DFT results

ωB97M-V//ωB97X-D3(BJ) gives gaseous FeF(CO)3 (name: tricarbonylfluoroiron) (remark: a ground state's spin is unsure) a Fe 3d contribution to the orbital from which the electron is removed in vertical ionisation of 75 %, a C 2p contribution to the orbital from which the electron is removed in vertical ionisation of 12 %, an O 2p contribution to the orbital from which the electron is removed in vertical ionisation of 9 % and an rms radius of the orbital vacated by ionization without geometry relaxation of 1.4 Å.
RPBE//rev-vdW-DF2 predicts that MoO2(acac)2 adsorbed on Mo(110) precovered with 9.1 H per nm² (1.75 nm² cell, acac: acetylacetonate) (remark: the same calculation in rev-vdW-DF2 missed its lab check on clean surfaces) has an Ead (negative = bound) of -2.22 eV.
r2SCAN gives an O atom (bonded to 1 Ga and 2 Zn; 1.99 Å from the defect) at interstitial H (charge +1; as a hydroxyl; nearest metals Zn at 2.6 Å, Ga at 2.7 Å, Zn at 2.8 Å, Zn at 2.8 Å and In at 2.9 Å) in amorphous In-Ga-Zn-O (In:Ga:Zn = 5:1:6) (remark: such values missed their lab check; a learned potential made the glass) a nuclear quadrupole coupling constant C_Q of ¹⁷O of -2.59 MHz and an electric field gradient asymmetry parameter of 0.86.
RPBE//r²SCAN+rVV10 gives the etch step (*Si)SiF3 + HF(g) + HF(g) → *SiH + HF(g) + SiF4(g) (HF breaking the last Si-Si back bond, with a second HF as the proton's relay; once the site has reacted with 2 HF) on hydrogen-terminated silicon (110) with one Si-H bond per top-layer atom (computational cell spanning 1.25 nm² in the surface plane) (remark: r2SCAN+rVV10 missed its lab check on barriers) a barrier height ΔE‡ above the adsorbed pre-reaction complex of 2.04 eV and an ETS (relative to separated reactants) of 1.84 eV.
HSE06 predicts that the Al-vacancy pair (Al_Si–V_N) in Si2N2O (space group #36) (-1 charge state, S = 1/2, symmetry close to C1) has a summed spin population Σρ(Al) of 0.10 electrons, a summed spin population Σρ(N) of 0.18 electrons, a summed spin population Σρ(O) of 0.07 electrons and a summed spin population Σρ(Si) of 0.65 electrons.
rev-vdW-DF2 predicts that the reaction Al(CH3CH(CH2)CH3)(CH3)* → Al(CH3)* + CH3CH(CH2)CH3* on Al-terminated Al3Ti(110) (remark: this method missed its lab check; no saddle, as the path falls straight to the products) has a top of the proposed energy profile, referenced to the adsorbed reactant of 0.01 eV.
HSE06 predicts that the N-H pair (N_O–H_i) in bixbyite In2O3 (charge +1, spin 1/2, about C1 symmetry, nucleus: O with 4 In at 2.15 to 2.23 Å, 2.82 Å from the atom with the most spin) (remark: this charge is never the stable one) has a ¹⁷O isotropic hyperfine coupling constant of -12.7 MHz, a uniaxial hyperfine constant b of the oxygen-17 nucleus (A∥ = a + 2b) of -7.59 MHz, a ¹⁷O quadrupole coupling constant of 1.04 MHz, an asymmetry parameter η of 0.34, a net spin within the atom's Voronoi cell of 0.042 electrons and a site-projected net spin of s character (PAW sphere) of 0.002 electrons.
HISS predicts that near-interfacial V_O in an amorphous HfO2/In2O3 bilayer, both layers amorphous (in the amorphous HfO2, 5.4 Å away from interface 1) (remark: one site in one model; shallow levels aren't counted; a nearby site is lower; a lower state of another sort isn't counted; a lower structure may be missing) has a lowest-formation-energy charge state across the whole amorphous In2O3 band gap of 2 e.
r²SCAN+rVV10 gives one Ne atom in methylated silica glass (SiCOH) with equal numbers of methyl groups and Si atoms (simulation cell Si22C22O33H66) (transition-state structure in one cell's limiting constriction, whose centre lies 1.87 Å from the nearest atom of the undistorted network, shortest contact 2.29 Å from guest Ne to host H) (remark: the glass is a bond-switching model; the gas only turns or shifts at the saddle) a rigid-host harmonic ω_max of the guest of 120 1/cm and an ω_harm of the guest (2nd highest mode, fixed host) of 100 1/cm.
rev-vdW-DF2 on r²SCAN+rVV10 geometries predicts that the reaction Si-O + H2O → Si-OH + H-O of one molecule with one Si-O bond in Hf2Si2O5N2 with an amorphous structure (one Si–O bond (1.64 Å) chosen for a low-lying TS, with 3 O and 1 N around the attacked Si, and 1 Si and 2 Hf around the leaving O, whose other bonds lie at 90° and 138° to it) (remark: the same calculation in r2SCAN+rVV10 missed its lab check on reaction energies; a learned potential made the glass; other bonds change too; the search is unsure in glasses with a metal; the attacked bond doesn't fully break) has a net reaction energy E_rxn (reference: molecule in vacuum and empty glass matrix, negative values favorable) of -0.37 eV.
ωB97M-V//ωB97X-D3(BJ) predicts that gaseous Cu(hfac)(vtms) (name: (hexafluoroacetylacetonato)(vinyltrimethylsilane)copper) (remark: not checked against measurements; the double hybrid and the other functionals disagree) has a vertical ionisation energy (VIE) of 8.94 eV and an adiabatic ionization potential of 8.25 eV.
r²SCAN ΔSCF on r²SCAN+rVV10 geometries gives a surface Ru atom (bonded to 2 H and 9 Ru, and to Cl of the adsorbate; level with the adsorbate-free surface's top heavy atom) beside reacted ClF3 (split into ClF2 (on Ru) and F (on Ru)) on H_fcc/Ru(0001) at θ_H = 1 (adsorbed at an areal density of 0.99/nm²) (remark: its lab check passed, but had no case like this; other products may be lower) a Ru 3d5/2 core-level binding energy relative to EF (calibrated against one experimental peak) of 279.82 eV, a Ru 3d5/2 chemical shift referenced to the substrate's own Ru 3d5/2 line of -0.17 eV, an initial-state contribution to the Ru 3d5/2 core-level shift relative to the substrate peak of -0.12 eV and a final-state contribution to the Ru 3d5/2 core-level shift relative to the substrate peak of -0.05 eV.